DFT results

monoclinic Y7Cu16MoO32 (C2, #5)
functional: r2SCAN+U
density: 6.23 g/cm³
energy above competing phases: 38 meV/atom

tetragonal Hg4TeSe2S (I-42m, #121)
functional: r2SCAN+rVV10
density: 7.90 g/cm³
energy above competing phases: 30 meV/atom
cohesive energy: 1.94 eV/atom
states at Fermi level: 0.01 per eV per atom